Computed values

## Co4MnSc (F-43m, cubic)
r2SCAN results
Sc 3d contribution to N(EF) in states per eV per Sc atom: 0.40
Mn 3d contribution to N(EF) in states per eV per Mn atom: 0.30
Co 3d contribution to N(EF) in states per eV per Co atom: 1.26

## Sn3Np (Pm-3m, cubic)
r2SCAN results
Np 6d contribution to N(EF) in states per eV per Np atom: 0.33
Np 5f contribution to N(EF) in states per eV per Np atom: 0.96
Sn 5s contribution to N(EF) in states per eV per Sn atom: 0.061
Sn 5p contribution to N(EF) in states per eV per Sn atom: 0.29

## NiCo2Ge2 (Pmma, orthorhombic)
r2SCAN results
Co 3d contribution to N(EF) in states per eV per Co atom: 0.69
Ni 3d contribution to N(EF) in states per eV per Ni atom: 0.45
Ge 4s contribution to N(EF) in states per eV per Ge atom: 0.021
Ge 4p contribution to N(EF) in states per eV per Ge atom: 0.17

## Ta2Fe (P-3m1)
r2SCAN results
Ta 5d contribution to N(EF) in states per eV per Ta atom: 0.65
Fe 3d contribution to N(EF) in states per eV per Fe atom: 0.91